Computed values

Q: What does PBEsol give for orthorhombic Na2MgI4 (#65)?
A: The polycrystalline shear wave velocity is 1.422 km/s and the θD from elastic constants is 142.7 K.

Task: estimate the PBEsol result for monoclinic BaGd2Se3 (#12).
Answer: polycrystalline shear wave velocity 2.268 km/s and θD from elastic constants 250.5 K

Task: estimate the r2SCAN result for orthorhombic Cr3Cu (#65).
Answer: polycrystalline shear wave velocity 3.433 km/s and θD from elastic constants 509.3 K

Q: What does PBEsol give for rhombohedral Ir3Co4 (#160)?
A: The polycrystalline shear wave velocity is 3.224 km/s and the θD from elastic constants is 462.5 K.

Task: estimate the MACE-MPA-0 (machine-learned potential) result for cubic ZrRuCoGe (#215).
Answer: polycrystalline shear wave velocity 2.542 km/s and θD from elastic constants 348.5 K

Task: estimate the vdW-DF-C09 result for orthorhombic MgTiHgGa (#47).
Answer: polycrystalline shear wave velocity 2.577 km/s and θD from elastic constants 329.6 K

Task: estimate the PBEsol result for Ni3Fe (I4/mmm) (on the lattice of Ni3Al).
Answer: polycrystalline shear wave velocity 3.218 km/s and θD from elastic constants 481.6 K
Measurements on unstrained Ni3Fe (phase not stated) find a Debye temperature of 400 K (calorimetric, approximate value, specific heat).

Q: What does HSE12 give for MnHfSb2 (P-3m1)?
A: The polycrystalline shear wave velocity is 2.175 km/s and the θD from elastic constants is 248.1 K.